DFT results

α-quartz SiO2 in P3221, N on O's site next to interstitial Cu, charge -1, spin 1/2, about C1 symmetry, nucleus: O with 2 Si at 1.60 to 1.71 Å, 2.74 Å from the atom with the most spin
functional: r2SCAN on HSE06 geometries
remark: this charge is never the stable one; in a test radical the isotropic part was over 25% off the all-electron value
isotropic ¹⁷O hyperfine coupling a: -94.8 MHz
axial ¹⁷O hyperfine coupling b (A∥ = a + 2b): -21.6 MHz